{"compound": "B2 RhAl", "space_group": "Pm-3m", "system": "r2SCAN structure", "method": "r2SCAN + SOC", "specific Sharvin conductance, (001) plane [×10¹⁵ S/m²]": 0.465, "specific Sharvin conductance, (110) plane [×10¹⁵ S/m²]": 0.411, "specific Sharvin conductance, (111) plane [×10¹⁵ S/m²]": 0.418}